| Compound | Symmetry | Method | Electronic density of states near the Fermi level (within about 0.2 eV) [states/eV per atom] |
|---|---|---|---|
| Pd5SnGe | #123 | SCAN | 0.163 |